DFT results

According to r2SCAN+rVV10, a $\mathrm{Ta_{i}}$ center in rhombohedral Bi$_2$Te$_3$ (remark: this charge state isn't settled) has a nearest-neighbour Ta–Te distance, charge state +2 of 2.83 Å.